Cl₂HgO₂PbSn in No. 8 by DFT (LDA) (remark: doubtful: the cell and its end members may not have kept one structure) → enthalpy of mixing ΔH_mix from the C2/m end members Pb₂HgO₂Cl₂ and Sn₂HgO₂Cl₂ -4.613 meV per atom